First-principles data

According to r2SCAN+rVV10, ordered CrSeI0.5Br0.5 in Pm, monoclinic has an enthalpy of formation of -0.8 eV/atom.